DFT results

GW (G0W0 from r²SCAN) run on ordered BaZr0.5Ti0.5O3 (space group #123) finished: strong-absorption onset (α = 10 μm⁻¹) = 4.535 eV, reflectance at 589 nm = 14.01 %, n(589 nm) = 2.196, k (589 nm) = 0.000, n(193 nm) = 2.081, k (193 nm) = 0.616
HSE06 run on ordered TaGa0.75Al0.25 (space group #25) finished: formation enthalpy = -0.29 eV atom⁻¹
SCAN run on LiSeAsS (space group Cm) (remark: doubtful) finished: average electron effective mass = 0.12 m_e
HSE06 run on Zn2OCl2 (space group #70), +0.5% uniaxial strain parallel to [001] finished: length of lattice vector a = 6.611 angstrom, b = 9.977 angstrom, cell parameter along the c axis = 10.58 angstrom, crystallographic density Dx = 4.144 g/cm^3, average nearest-neighbour interatomic distance = 2.174 angstrom, distance from chlorine to the closest atom in its first coordination shell = 2.441 angstrom